Calculated properties

r2SCAN meta-GGA predicts that AlY3N4 (#160) (on the lattice of In3AlN4) (remark: without LO-TO splitting) has an ω_max(Γ) of 870 cm-1.
DFT (PBEsol) gives Ga5InN5As (#156) (remark: without LO-TO splitting) an ω_max(Γ) of 654 cm-1.